Simulation summary

compound	space group	system	theory	remark	result
AgVOF4	P21/c	-	r2SCAN	-	hole Fröhlich parameter αh 11.4; average LO phonon energy 32 meV
hexagonal AgCr₂CuO₄	P-6m2	-	r2SCAN+U and HSE06	-	ε∞ 5.73; vibrational part of the static dielectric constant 3.06; index of refraction 2.39; optical anisotropy Δn 0.193; below-bandgap Fresnel reflectance 0.169; αel 13.4 Å³ per formula unit
KNa2P3O9	P-1	at 300 K	r2SCAN	-	median mean free path of heat carriers 9.2 nm; median velocity of the phonons responsible for heat conduction 2.4 km s⁻¹; median phonon scattering time for heat-carrying modes 3.4 ps
cubic N₈NbTi₇	Fm-3m	-	r2SCAN	without LO-TO splitting	ω_max(Γ) 619 1/cm